First-principles data

MgPbSn in R3m; r2SCAN; mean atomic volume 29.0 Å³ per atom